Computed values

With SevenNet-l3i5 (machine-learned potential), we obtain for neutral Nb(As) (next to 6 Nb) in TaNb7As3P5 (C2, #5) (32-atom cell, from the pure elements) a formation energy E_f of 3.59 eV.
With HSE06, we obtain for the (100) surface of Cd2STe (Pmn21) (10.9 Å film) an average nearest-neighbour interatomic distance of 2.583 Å, an extent of the slab's atomic coordinates along the surface normal of 9.573 Å and a shortest interatomic distance of 2.469 Å.
Calculations on Al(Fe) (next to 8 Fe) in D03 Fe3Ge (1 in 24) with PBEsol yield a DOS near EF (about ±0.4 eV) of 0.942 states/eV per atom, a spin polarisation in the vicinity of the Fermi level of 5.33 %, a net spin magnetization integrated over the cell of 35.42 μB and a maximum local spin moment of 2.568 μB.
Calculations on V3Se2S2 (Cm, #8) with SCAN (remark: doubtful: it includes the strain energy of another functional's geometry) yield a ΔEf of -1.08 eV/atom.
With r²SCAN, we obtain for Ge substituting for In in CuHg2InS4 (Pmn21) (1 in 4) an a-axis lattice constant of 8.017 Å, a b lattice parameter of 7.045 Å, a c-axis lattice parameter of 6.627 Å, a ⟨dNN⟩ (dopant site, 4-fold coordination) of 2.396 Å and a relative variation of the volume per atom of -0.597 %.
Calculations on the Co5CuGa4 (110) surface (P4/mmm, #123) (8.0 Å film) with r2SCAN+rVV10 (remark: doubtful: it includes the strain energy of another functional's geometry) yield an E_surf of 1.76 J/m2.
Calculations on neutral In(Mg) in MgIn2Se4 (Fd-3m, #227) (28-atom cell, from the pure elements) with HSE06 (remark: doubtful: it includes the strain energy of another functional's geometry) yield a formation energy E_f of 2.12 eV.
With MACE-MPA-0+D3(BJ) (machine-learned potential), we obtain for Sc8Se6Te3S3 (P2/m, #10) a ΔEf of -1.61 eV/atom.
With PET-OMat-S (machine-learned potential), we obtain for Cd3HgS2SeTe (Amm2) an average volume per atom of 29.7 Å³ per atom.
With HISS+SOC, we obtain for Cu2CdGeS3Te (Cm) a calculated band gap Eg of 1.67 eV.
With HSE06, we obtain for the YScSb (100) surface (P4/nmm, #129) (8.6 Å film) a DOS near EF (about ±0.2 eV) of 0.827 states/eV per atom.
Calculations on neutral H(i) in Zr4C3Si (P63/mmc, #194) (64-atom cell) with HSE06 (remark: doubtful) yield a DOS near EF (about ±0.4 eV) of 0.175 states/eV per atom.